{"compound": "BiSeBr (bismuth selenobromide)", "space_group": "#62", "system": "uniaxial strain ε = +1.6% along [100]", "method": "PBE+D3(BJ)", "atomic volume [Å³ per atom]": 29}
{"compound": "Sn3Pb3Si2", "space_group": "#156", "method": "PBE", "unit-cell parameter a [Å]": 4.590, "unit cell dimension c [Å]": 15.21, "volumetric mass density [g/cc]": 6.185, "average nearest-neighbor distance ⟨dNN⟩ [Å]": 2.765, "shortest Si nearest-neighbour distance [Å]": 2.656, "longest Si–neighbour distance in the first coordination sphere [Å]": 2.783}
{"compound": "Cs2SnCdCl6", "space_group": "#123", "system": "in the unit cell of Cs2SnGeCl6", "method": "LDA", "remark": "without LO-TO splitting", "highest-frequency Γ mode without LO–TO splitting [cm⁻¹]": 259}
{"compound": "B2 YZn", "space_group": "#221", "method": "PBEsol", "DOS near EF (about ±0.2 eV) [states/eV per atom]": 1.140, "Fermi velocity averaged over the Fermi surface [10⁵ m/s]": 2.916}
{"compound": "FeCoB2", "space_group": "#119", "method": "PBEsol", "magnetization M [μB/atom]": 0.4}
{"compound": "hcp hafnium", "method": "PBE", "bulk modulus [GPa]": 108, "experimental value": "bulk modulus = 109 GPa (hcp, polycrystal, 298 K)"}
{"compound": "B2NP", "space_group": "#25", "system": "at 1.5 gigapascals", "method": "revPBE+D3(BJ)", "computed minimum direct band gap [eV]": 0.972}
{"compound": "Mo2Al3", "space_group": "#139", "method": "PET-MAD-S 1.6 (machine-learned potential)", "formation energy [eV atom⁻¹]": -0.1}